wurtzite CdTe in P63mc, -0.5% uniaxial strain along [1-100] by bond-order (force field) => strain energy Es 0.118 meV per atom, σ (uniaxial, tension positive) -0.199 GPa
ScCu2GaO4 in P-3m1 by PBE => lowest zone-centre optic mode frequency (negative when imaginary) 50.11 cm⁻¹, average high-frequency dielectric constant 5.904